Simulation summary

With HSE06, we obtain for NaTlBaO3 [C2/c] a theoretical Eg (direct) of 2.40 eV.

With r2SCAN+rVV10, we obtain for PdSe [P63/mmc] a formation energy from the elements of -0.31 eV per atom.

Calculations on a neutral Al vacancy (V_{Al}) in Rh2Al9 [P21/c] (Al-rich conditions) with r²SCAN yield a formation enthalpy of 1.43 eV.

Calculations on NiV2S4 (0001) [P-3m1] with r2SCAN+rVV10 yield a specific surface energy of 0.22 J/m2.

Calculations on Mn16AsO31 [Fmm2] with r2SCAN+U yield a mean atomic volume of 9.6 Å3/atom.

With r2SCAN+rVV10, we obtain for rhombohedral elemental mercury (11-20) a specific surface energy of 0.55 J/m2.

With r²SCAN, we obtain for La5GaSn2 [I4/mcm] a mean atomic volume of 32.6 Å3/atom.

With PBE0, we obtain for Ca3PbTi8F40 [Cm] a mean atomic volume of 16.2 Å3/atom.

With derived from HSE06, and from the study of doping limits (r2SCAN+rVV10, against HSE06's band edges), we obtain for AgIn2SbTe2 [I-4m2] a Fermi energy range ΔEF between the two doping limits of 0.52 eV.

Calculations on BaZn2Al5 [Immm] with r²SCAN yield an average vacancy-set energy of 0.55 eV.

Calculations on CuAuInGaTe4 [I-4] with the study of doping limits (r2SCAN, against HSE06's band edges) yield an n-type doping limit below the conduction band minimum of 0.31 eV and a lowest Fermi level attainable by p-type doping, referenced to the VBM of -0.16 eV.

With r²SCAN, we obtain for Ca2Pd3 (1 3 1) [Cmce] a specific surface energy of 0.99 J/m2.

Calculations on BaSnO3 [C2/c] with r²SCAN yield a D_calc of 5.07 g/cm3, a signed distance to the hull of all other phases (positive above) of 223 meV per atom and an atomization energy per atom of 5.00 eV per atom. Experimentally, BaSnO3 (Pm-3m) has a density of 7.24 g/cm³.

With r²SCAN, we obtain for a neutral Ga vacancy (V_{Ga}) in Ti3GaC2 MAX phase a ΔM_tot per vacancy of 0.00 μB.

Calculations on Th2Cu2In [Cmmm] with r²SCAN yield a rigidity modulus of 33 GPa and an elastic modulus of 88 GPa.

Calculations on MgZnSi2As4 [I-4] with DD-r2SCANH with spin-orbit coupling yield an offset of the lowest direct gap above the band gap computed with DD-r²SCANH of 0.00 eV.